Simulation summary

[optB86b-vdW] a 6-layer stack of MoS2 in AbA BcB CaC AbA CaC AbA stacking, sites lettered from the bottom, anions in capitals (remark: not checked against measurements): distance between neighboring atomic planes at the interface of layers 1 and 2 from the bottom = 3.037 Å, distance between neighboring atomic planes at the interface of layers 2 and 3 from the bottom = 3.035 Å, distance between neighboring atomic planes at the interface of layers 3 and 4 from the bottom = 3.035 Å, distance between neighboring atomic planes at the interface of layers 4 and 5 from the bottom = 3.036 Å, distance between neighboring atomic planes at the interface of layers 5 and 6 from the bottom = 3.038 Å